Simulation summary

Q: What does r2SCAN give for the H-Ti pair (H_i–Ti_Al) in wurtzite AlN (μ_tot(q = 0) = 0 μB, μ_tot(q = -1) = 1 μB) (remark: such barriers missed their lab check, and real ones can be far lower)?
A: The classical barrier to electron trapping by the defect in charge state 0, from configuration-coordinate curves is 0.05 eV and the Marcus barrier for electron capture in charge state 0 is 0.05 eV.

Q: What does r2SCAN give for BAs (F-43m) with a substitutional carbon concentration of 1.1×10²¹ cm⁻³ (3.12% of the boron sublattice) (neutral dopants on a regular lattice, r2SCAN cell of the dopant-free crystal, SOC off) (remark: not checked against measurements)?
A: The E(lowest split CBM level, doped) − E_CBM(undoped) is -0.165 eV, the spectral weight of the lowest sublevel of the split CBM is 64 %, the shift of the second-lowest split CBM level upon doping is -0.018 eV, the CB-edge spectral weight in the 2nd-lowest split level is 28 %, the 3rd-lowest CBM sublevel shift (doped minus undoped) is 0.683 eV and the spectral weight of the third-lowest level of the split bottom of the conduction band is 8 %.

Q: What does PBE0-D3(BJ)//ωB97X-D3(BJ) give for the gas-phase insertion MoH2(EtCp)2 + SiF2 → MoH(SiHF2)(EtCp)2 (remark: the same calculation in ωB97M-V missed its lab check on transition metals' reaction enthalpies)?
A: The enthalpy of reaction at 298 K is -214.8 kJ mol⁻¹.

Q: What does CCSD(T)//ωB97X-D3(BJ) give for the gas-phase dissociation SiMe2F(NHSiMe3) → SiMeF(NHSiMe3) + CH3 (remark: not checked against measurements)?
A: The BDE(0 K) is 4.09 eV.

Task: estimate the CCSD(T) with measured sublimation enthalpies result for the reaction Ni(CH2CHCH2)Cp(g) + 3/2 CH3OH(g) → Ni(s) + 8/3 CH3CHCH2(g) + 3/2 CO(g).
Answer: enthalpy change of the reaction at 298 K -0.16 eV

Q: What does r2SCAN give for Ru [Fm-3m] (uniaxial deformation normal to the (111) planes, Poisson effect suppressed) (remark: run without spin, though a magnetic state lies lower at the highest stress; past the first instability in r2SCAN)?
A: The separation of the neighboring ruthenium atoms pulled apart most under tensile loading to 6% strain is 2.784 Å, the separation of the neighboring ruthenium atoms pulled apart most under tensile loading to 9% strain is 2.839 Å, the separation of the neighboring ruthenium atoms pulled apart most under tensile loading to 12% strain is 2.894 Å, the separation of the neighboring ruthenium atoms pulled apart most under tensile loading to 15% strain is 2.950 Å, the separation of the neighboring ruthenium atoms pulled apart most under tensile loading to 18% strain is 3.006 Å and the separation of the neighboring ruthenium atoms pulled apart most under tensile loading to 21% strain is 3.062 Å.

Task: estimate the TASK on r²SCAN geometries result for heavily doped InGaZnO4 (R3m) in which 3.1×10²¹ titanium atoms per cm³ replace 25% of the zinc atoms (Ga/Zn layer-ordered crystal, periodic neutral dopants on Cs sites, pristine r2SCAN cell, no SOC) (remark: not checked against measurements; another form is close in energy, and other methods may prefer it; one dopant per cell can't show mixed charge states; dopant states pin the Fermi level, so the carrier count is an estimate).
Answer: ratio of free-electron concentration to dopant concentration 0.87

Task: estimate the RPBE on rescaled r²SCAN geometries result for a self-supporting film (orientation (112), thickness 1.09 nm) of NbP [I41md] (10 atomic planes, asymmetric terminations, Nb-terminated upper surface with an ordered array of 3.4 F adatoms per nm², 300 K, current parallel to [1-10]) (remark: not checked against measurements; functionals differ widely on its moments).
Answer: ballistic electrical conductance per unit width with a rigid -0.2 eV shift of the Fermi level 1.71 G₀/nm, ballistic electrical conductance per unit width with a rigid -0.1 eV shift of the Fermi level 2.01 G₀/nm, ballistic electrical conductance per unit width with a rigid +0.1 eV shift of the Fermi level 3.31 G₀/nm and ballistic electrical conductance per unit width with a rigid +0.2 eV shift of the Fermi level 3.94 G₀/nm